Computed values

cubic antiperovskite La3AlN
functional: r²SCAN
bulk modulus: 69 GPa

B11 TiAu [P4/nmm, tetragonal], +1.12% shear, axes [110] and [001]
functional: HSE06
remark: without LO-TO splitting
top optical phonon: 305 cm⁻¹

AlB2Sb3 [P3m1, trigonal]
functional: PBEsol
density of states within about 0.2 eV of the Fermi level: 0.153 states/eV per atom

SrAuGaN [P4/nmm, tetragonal]
functional: PET-MAD-S 1.6 (machine-learned potential)
bulk modulus: 79 GPa